{"formula": "clean monoclinic ZrO2(-111) surface", "case": "surface Zr atom (bonded to 6 O and H; 1.1 Å below the adsorbate-free surface's top heavy atom) beside intact adsorbed SiH2(NEt2)2, surface coverage 0.75 nm⁻²", "xc": "HSE06 ΔSCF on r²SCAN+rVV10 geometries", "remark": "its lab check passed, but had no case like this; its calibration, in a metal, may not carry over; less sure for a transition metal in a compound", "EB(Zr 3d5/2) (adsorbate-free surface E_vac = 0, calibrated to one experimental line) [eV]": 186.85}